Computed values

With optB88-vdW, we obtain for EuB6 (space group Pm-3m) an elastic stiffness c33 of 437 GPa, an elastic stiffness c44 of 65.9 GPa and an elastic stiffness c66 of 65.9 GPa. Measurements on it find a C44 of 60 GPa (single crystal, 200 K, ultrasonic).
Calculations on NH4Cl (space group P-43m) with BLYP yield an enthalpy of formation of -0.50 eV atom⁻¹. In the lab, NH4Cl (salammoniac, Pm-3m) shows a formation enthalpy of -314.6 kJ/mol (298 K).